Simulation summary

With MS2, we obtain for Y3MnAl3Ga2 in P-62m (on the lattice of Y3MnAl3Si2) a mean density of states in a window of roughly ±0.2 eV centred on EF of 0.397 states/eV per atom, a DOS spin polarization near EF of -41.79 % and a maximum local spin moment of 2.862 Bohr magnetons.

Calculations on triclinic C₁₂H₇NO₃ in #2 (pressure: 1 GPa) with rSCAN yield a calculated direct gap Eg,dir of 2.177 eV.

Calculations on trigonal HfSrSb₂O₈ in #147 (at the lattice parameters of SrHfP₂O₈) with DFT-r2SCAN yield an optical absorption threshold at 10 per micron of 3.854 eV, a reflectance at 589 nm of 11.98 %, a refractive index at 589 nm of 2.058, an extinction coefficient k at 589 nm of 0.000, a refractive index at 193 nm of 2.037 and an extinction coefficient k at 193 nm of 0.363.

Calculations on full-Heusler FeCo₂Ge with DFT-HSE06 yield a bulk modulus of 197 GPa.

With LDA+SOC, we obtain for tetragonal AlWTa₂ in #123 a mean density of states in a window of roughly ±0.2 eV centred on EF of 0.571 states/eV per atom and a mean Fermi velocity ⟨vF⟩ of 3.290 10⁵ m/s.

With r²SCAN+SOC, we obtain for Sc2GaSb in Cmcm an atomic volume of 22.8 A^3/atom.

Calculations on monoclinic C₇H₈N₄S in #4 with r²SCAN+D3(BJ) yield a calculated bandgap energy of 2.77 eV.

With r²SCAN+rVV10, we obtain for monoclinic Pt₃MnSe₈ in #12 an atomic volume of 21.2 A^3/atom.